a 5-atom Ta cluster on bare CoSi2(111), ending in a Si-Co-Si trilayer, lowest flat-lying form | r2SCAN+rVV10 | r$_{min}$(Ta-Ta) within the cluster 2.81 Å | shortest adsorbate–Si(surface) distance 2.46 Å | Bader charge transfer from the cluster to the support (positive when the cluster loses electrons) 3.88 e | net Hirshfeld spin moment of the cluster 0.9 μ_B | E$_{adh}$, frozen free-cluster reference (positive = bound) 26.33 eV